Calculated properties

Crystal  Symmetry  Case  Method  Remark  Result  experiment
monoclinic Ge₃SeS₂  P2₁/m, monoclinic  temp. 300 K  r2SCAN+rVV10  -  lattice thermal conductivity κ_L in the a direction 0.91 W m-1 K-1; LTC along the b-axis 4.6 W m-1 K-1; LTC along the c-axis 0.80 W m-1 K-1  -
rhombohedral HfH₂S  R3m, rhombohedral  temp. 300 K  DFT-r2SCAN  -  lattice thermal conductivity κ_L in the a direction 32 W m-1 K-1; LTC along the b-axis 32 W m-1 K-1; LTC along the c-axis 31 W m-1 K-1  -
rhombohedral lead zirconium oxide (PbZrO₃)  R3̄, rhombohedral  temp. 600 K  r2SCAN+rVV10  -  κ_L 2.6 W m-1 K-1; isotopically pure κ_ph 2.6 W m-1 K-1; lattice thermal conductivity at a grain size of 100 nm 2.0 W m-1 K-1; thermal diffusivity of the lattice 1.1 mm²/s; C_V/V 2.39 MJ/(m³ K); anharmonic phonon line width in % of frequency (heat-capacity-weighted average) 5.5  -
monoclinic Sr₃CuIrO₆  C2/c, monoclinic  temp. 300 K  DFT-r2SCAN  -  lattice thermal conductivity κ_L in the a direction 5.2 W m-1 K-1; LTC along the b-axis 3.7 W m-1 K-1; LTC along the c-axis 5.3 W m-1 K-1  -
Cs3Ta(O2)4  I-42m  at 300 K  DFT-r2SCAN  -  lattice thermal conductivity κ_L in the a direction 0.71 W m-1 K-1; LTC along the b-axis 0.71 W m-1 K-1; LTC along the c-axis 0.75 W m-1 K-1  -
tetragonal Ca₂MgF₆  P4₂/mnm, tetragonal  temp. 600 K  DFT-r2SCAN  -  κ_L 2.8 W m-1 K-1; isotopically pure κ_ph 2.8 W m-1 K-1; lattice thermal conductivity at a grain size of 100 nm 2.6 W m-1 K-1; thermal diffusivity of the lattice 0.99 mm²/s; C_V/V 2.84 MJ/(m³ K); anharmonic phonon line width in % of frequency (heat-capacity-weighted average) 6.9  -
triclinic scandium zirconate (Sc₄Zr₃O₁₂)  P1̄, triclinic  temp. 300 K  DFT-r2SCAN  -  κ_L 3.6 W m-1 K-1; isotopically pure κ_ph 3.6 W m-1 K-1; lattice thermal conductivity at a grain size of 100 nm 2.6 W m-1 K-1; thermal diffusivity of the lattice 1.3 mm²/s; C_V/V 2.69 MJ/(m³ K); anharmonic phonon line width in % of frequency (heat-capacity-weighted average) 3.4  -
InPSeS3  P1  at 600 K  r2SCAN+rVV10  -  lattice thermal conductivity κ_L in the a direction 1.3 W m-1 K-1; LTC along the b-axis 1.3 W m-1 K-1; LTC along the c-axis 1.4 W m-1 K-1  -
orthorhombic zinc chromate(VI) (ZnCrO₄)  Cmcm, orthorhombic  temp. 600 K  DFT-r2SCAN  -  lattice thermal conductivity κ_L in the a direction 3.2 W m-1 K-1; LTC along the b-axis 2.1 W m-1 K-1; LTC along the c-axis 2.0 W m-1 K-1  -
Rb2CoFeS4  Fddd  at 300 K  r2SCAN+rVV10  These force constants put the top of the spectrum at 394 cm⁻¹, where frozen waves give 440, so the fit is doubtful  lattice thermal conductivity κ_L in the a direction 2.8 W m-1 K-1; LTC along the b-axis 0.92 W m-1 K-1; LTC along the c-axis 0.52 W m-1 K-1  -
rhombohedral CdAl₄Sb₄S  R3m, rhombohedral  temp. 600 K  r2SCAN+rVV10  -  κ_L 5.3 W m-1 K-1; isotopically pure κ_ph 5.4 W m-1 K-1; lattice thermal conductivity at a grain size of 100 nm 3.3 W m-1 K-1; thermal diffusivity of the lattice 3.7 mm²/s; C_V/V 1.43 MJ/(m³ K); anharmonic phonon line width in % of frequency (heat-capacity-weighted average) 1.9  -
MgP4  P21/c  at 600 K  DFT-r2SCAN  -  κ_L 3.6 W m-1 K-1; isotopically pure κ_ph 3.6 W m-1 K-1; lattice thermal conductivity at a grain size of 100 nm 2.7 W m-1 K-1; thermal diffusivity of the lattice 1.8 mm²/s; C_V/V 2.00 MJ/(m³ K); anharmonic phonon line width in % of frequency (heat-capacity-weighted average) 2.6  -
tetragonal cesium tetrafluoromanganate(II) (Cs₂MnF₄)  I4/mmm, tetragonal  temp. 300 K  r2SCAN+U  -  lattice thermal conductivity κ_L in the a direction 2.0 W m-1 K-1; LTC along the b-axis 2.0 W m-1 K-1; LTC along the c-axis 1.1 W m-1 K-1  -
trigonal Cs₂SnAs₂O₆  P3̄m1, trigonal  temp. 300 K  DFT-r2SCAN  -  κ_L 2.3 W m-1 K-1; isotopically pure κ_ph 2.3 W m-1 K-1; lattice thermal conductivity at a grain size of 100 nm 1.9 W m-1 K-1; thermal diffusivity of the lattice 1.3 mm²/s; C_V/V 1.82 MJ/(m³ K); anharmonic phonon line width in % of frequency (heat-capacity-weighted average) 2.4  -
hexagonal Mo₉Se₁₁  P6₃/m, hexagonal  temp. 300 K  DFT-r2SCAN  metallic, and in good metals electrons carry most of the heat; the lattice part leaves out scattering by electrons, so may be too high  κ_L 2.1 W m-1 K-1; isotopically pure κ_ph 2.1 W m-1 K-1; lattice thermal conductivity at a grain size of 100 nm 1.2 W m-1 K-1; thermal diffusivity of the lattice 1.3 mm²/s; C_V/V 1.61 MJ/(m³ K); anharmonic phonon line width in % of frequency (heat-capacity-weighted average) 1.7  -
rhombohedral chromium orthoborate (CrBO₃)  R3̄c, rhombohedral  temp. 600 K  r2SCAN+U  -  κ_L 21 W m-1 K-1; isotopically pure κ_ph 22 W m-1 K-1; lattice thermal conductivity at a grain size of 100 nm 15 W m-1 K-1; thermal diffusivity of the lattice 5.4 mm²/s; C_V/V 3.98 MJ/(m³ K); anharmonic phonon line width in % of frequency (heat-capacity-weighted average) 1.4  -
tetragonal NiAsO₄  I4₁md, tetragonal  temp. 300 K  r2SCAN+U  -  κ_L 16 W m-1 K-1; isotopically pure κ_ph 16 W m-1 K-1; lattice thermal conductivity at a grain size of 100 nm 10 W m-1 K-1; thermal diffusivity of the lattice 5.1 mm²/s; C_V/V 3.12 MJ/(m³ K); anharmonic phonon line width in % of frequency (heat-capacity-weighted average) 1.2  -
10H-zinc(II) sulfide  -  temp. 300 K  DFT-r2SCAN  -  lattice thermal conductivity κ_L in the a direction 30 W m-1 K-1; LTC along the b-axis 30 W m-1 K-1; LTC along the c-axis 23 W m-1 K-1  ZnS (F-43m): thermal conductivity 27 W/(m K) (m-ZnS grade); ZnS (wurtzite, P63mc): thermal conductivity 27 W/(m K) (in the basal plane)
hexagonal molybdic oxide (MoO₃)  P6₃/m, hexagonal  temp. 300 K  DFT-r2SCAN  -  κ_L 4.1 W m-1 K-1; isotopically pure κ_ph 4.1 W m-1 K-1; lattice thermal conductivity at a grain size of 100 nm 2.9 W m-1 K-1; thermal diffusivity of the lattice 2.1 mm²/s; C_V/V 1.95 MJ/(m³ K); anharmonic phonon line width in % of frequency (heat-capacity-weighted average) 2.2  -
tetragonal MnSnGeO₆  P4₂nm, tetragonal  temp. 300 K  r2SCAN+U  -  κ_L 23 W m-1 K-1; isotopically pure κ_ph 24 W m-1 K-1; lattice thermal conductivity at a grain size of 100 nm 12 W m-1 K-1; thermal diffusivity of the lattice 8.0 mm²/s; C_V/V 2.88 MJ/(m³ K); anharmonic phonon line width in % of frequency (heat-capacity-weighted average) 0.88  -
MgIn2O4  Imma  at 300 K  DFT-r2SCAN  -  lattice thermal conductivity κ_L in the a direction 19 W m-1 K-1; LTC along the b-axis 22 W m-1 K-1; LTC along the c-axis 18 W m-1 K-1  -
triclinic La₄NiCo₃O₁₂  P1̄, triclinic  temp. 300 K  r2SCAN+U  -  κ_L 3.8 W m-1 K-1; isotopically pure κ_ph 3.8 W m-1 K-1; lattice thermal conductivity at a grain size of 100 nm 2.9 W m-1 K-1; thermal diffusivity of the lattice 1.3 mm²/s; C_V/V 2.91 MJ/(m³ K); anharmonic phonon line width in % of frequency (heat-capacity-weighted average) 2.6  -
stannite CuZn2InS4  I-42m  at 300 K  DFT-r2SCAN  -  κ_L 14 W m-1 K-1; isotopically pure κ_ph 14 W m-1 K-1; lattice thermal conductivity at a grain size of 100 nm 5.0 W m-1 K-1; thermal diffusivity of the lattice 7.3 mm²/s; C_V/V 1.85 MJ/(m³ K); anharmonic phonon line width in % of frequency (heat-capacity-weighted average) 1.5  -
rhombohedral CuGeAsS  R3m, rhombohedral  temp. 300 K  DFT-r2SCAN  -  κ_L 15 W m-1 K-1; isotopically pure κ_ph 15 W m-1 K-1; lattice thermal conductivity at a grain size of 100 nm 6.4 W m-1 K-1; thermal diffusivity of the lattice 7.7 mm²/s; C_V/V 1.90 MJ/(m³ K); anharmonic phonon line width in % of frequency (heat-capacity-weighted average) 1.4  -
rhombohedral CaYAsSe  R3m, rhombohedral  temp. 300 K  r2SCAN+rVV10  -  lattice thermal conductivity κ_L in the a direction 11 W m-1 K-1; LTC along the b-axis 11 W m-1 K-1; LTC along the c-axis 7.1 W m-1 K-1  -
tetragonal Cs₄Pa₃O₁₀  I4/mmm, tetragonal  temp. 600 K  DFT-r2SCAN  metallic, and in good metals electrons carry most of the heat; the lattice part leaves out scattering by electrons, so may be too high  κ_L 1.7 W m-1 K-1; isotopically pure κ_ph 1.7 W m-1 K-1; lattice thermal conductivity at a grain size of 100 nm 1.5 W m-1 K-1; thermal diffusivity of the lattice 0.80 mm²/s; C_V/V 2.11 MJ/(m³ K); anharmonic phonon line width in % of frequency (heat-capacity-weighted average) 6.8  -
PbNiF6  R-3  at 300 K  r2SCAN+U  -  lattice thermal conductivity κ_L in the a direction 4.6 W m-1 K-1; LTC along the b-axis 4.6 W m-1 K-1; LTC along the c-axis 6.7 W m-1 K-1  -
monoclinic Sr₂ZnAsN  P2₁/m, monoclinic  temp. 600 K  DFT-r2SCAN  -  lattice thermal conductivity κ_L in the a direction 1.6 W m-1 K-1; LTC along the b-axis 2.5 W m-1 K-1; LTC along the c-axis 1.3 W m-1 K-1  -
rhombohedral ZnNiO₂  R3̄m, rhombohedral  temp. 300 K  r2SCAN+U  -  κ_L 12 W m-1 K-1; isotopically pure κ_ph 12 W m-1 K-1; lattice thermal conductivity at a grain size of 100 nm 7.9 W m-1 K-1; thermal diffusivity of the lattice 3.3 mm²/s; C_V/V 3.66 MJ/(m³ K); anharmonic phonon line width in % of frequency (heat-capacity-weighted average) 3.5  -
rhombohedral magnesium titanium phosphate (MgTi₄(PO₄)₆)  R3̄, rhombohedral  temp. 600 K  DFT-r2SCAN  -  lattice thermal conductivity κ_L in the a direction 2.0 W m-1 K-1; LTC along the b-axis 2.0 W m-1 K-1; LTC along the c-axis 1.6 W m-1 K-1  -
Sr2CoSi2O7  P-421m  at 600 K  r2SCAN+U  -  κ_L 1.3 W m-1 K-1; isotopically pure κ_ph 1.3 W m-1 K-1; lattice thermal conductivity at a grain size of 100 nm 1.2 W m-1 K-1; thermal diffusivity of the lattice 0.50 mm²/s; C_V/V 2.67 MJ/(m³ K); anharmonic phonon line width in % of frequency (heat-capacity-weighted average) 7.9  -
monoclinic bismuth manganese trioxide (BiMnO₃)  C2/c, monoclinic  temp. 300 K  r2SCAN+U  -  κ_L 2.6 W m-1 K-1; isotopically pure κ_ph 2.6 W m-1 K-1; lattice thermal conductivity at a grain size of 100 nm 2.0 W m-1 K-1; thermal diffusivity of the lattice 0.94 mm²/s; C_V/V 2.73 MJ/(m³ K); anharmonic phonon line width in % of frequency (heat-capacity-weighted average) 3.5  -